Calculated properties

Compound, System, Theory, Remark, Result
amorphous In-Ga-Zn-O (In:Ga:Zn = 2:3:1), "O atom (bonded to 2 Ga and 1 Zn; 1.90 Å from the defect) at interstitial H (charge +1; as a hydroxyl; nearest metals Zn at 2.5 Å, Ga at 2.6 Å, In at 2.6 Å, In at 2.7 Å and In at 2.7 Å)", r2SCAN, such values missed their lab check; a learned potential made the glass, C_Q (e²qQ/h) of ¹⁷O 5.86 MHz; quadrupolar asymmetry 0.14
"indium gallium oxide (amorphous, 1 In per 2 Ga)", "O atom (bonded to 1 In and 2 Ga; 3.32 Å from the defect) at an O vacancy (charge 0; the missing O was bonded to 1 In and 2 Ga; nearest metals Ga at 1.6 Å, In at 1.7 Å, Ga at 1.9 Å, Ga at 3.0 Å and Ga at 3.4 Å)", r2SCAN, such values missed their lab check; a learned potential made the glass, C_Q (e²qQ/h) of ¹⁷O 5.34 MHz; quadrupolar asymmetry 0.06
"indium gallium oxide (amorphous, 2 In per 1 Ga)", "O atom (bonded to 3 In; 1.54 Å from the defect) at an O vacancy (charge +2; the missing O was bonded to 3 In; nearest metals In at 1.8 Å, In at 2.1 Å, In at 2.5 Å, In at 3.3 Å and Ga at 3.3 Å)", HSE06 on r2SCAN geometries, such values missed their lab check; a learned potential made the glass; includes a lasting rearrangement of the glass, C_Q (e²qQ/h) of ¹⁷O 5.39 MHz
amorphous In-Zn oxide (In:Zn = 5:1), "O atom (bonded to 3 In and 1 Zn; 3.89 Å from the defect) at an O vacancy with one H 4.1 Å away (charge +1; as H on metal; the missing O was bonded to 4 In; the metals nearest to the vacant site are In at 2.2 Å, In at 2.3 Å, In at 2.5 Å, In at 2.7 Å and Zn at 2.9 Å)", LAK on r2SCAN geometries, such values missed their lab check; a learned potential made the glass, C_Q (e²qQ/h) of ¹⁷O 1.75 MHz
amorphous In-Ga-Zn-O (In:Ga:Zn = 1:2:1), "O atom (bonded to 1 In, 2 Ga and 1 Zn; 2.62 Å from the defect) at an O vacancy with two H 2.2 and 4.7 Å away (charge +2; as one H on metal and a hydroxyl; the missing O was bonded to 2 In, 1 Ga and 1 Zn; the metals nearest to the vacant site are Zn at 2.0 Å, Ga at 2.1 Å, In at 2.5 Å, In at 2.9 Å and Ga at 3.2 Å)", LAK on r2SCAN geometries, such values missed their lab check; a learned potential made the glass, C_Q (e²qQ/h) of ¹⁷O 2.83 MHz
"gallium zinc oxide (amorphous, 1 Ga per 2 Zn)", "O atom (bonded to 1 Ga and 3 Zn at 1.86 to 2.11 Å), defect-free, melt-quenched sample 3", r2SCAN with semicore states, "such values missed their lab check; a learned potential made the glass; the sign means little, as η is near 1", C_Q (e²qQ/h) of ¹⁷O -3.40 MHz
"gallium zinc oxide (amorphous, 5 Ga per 1 Zn)", "O atom (bonded to 3 Ga; 2.60 Å from the defect) (the lower in coupling of 2 such) at an O vacancy with one H 2.4 Å away (charge -1; as H on metal; the missing O was bonded to 2 Ga and 1 Zn; the metals nearest to the vacant site are Ga at 1.5 Å, Zn at 1.7 Å, Ga at 2.1 Å, Ga at 2.6 Å and Ga at 2.9 Å)", r2SCAN, such values missed their lab check; a learned potential made the glass; metals trap two of the electrons, C_Q (e²qQ/h) of ¹⁷O 6.09 MHz; quadrupolar asymmetry 0.08
Ga₂O₃ (amorphous), "O atom (bonded to 3 Ga at 1.87 to 1.90 Å), defect-free, melt-quenched sample 5", LAK on r2SCAN geometries, such values missed their lab check; a learned potential made the glass, C_Q (e²qQ/h) of ¹⁷O 5.80 MHz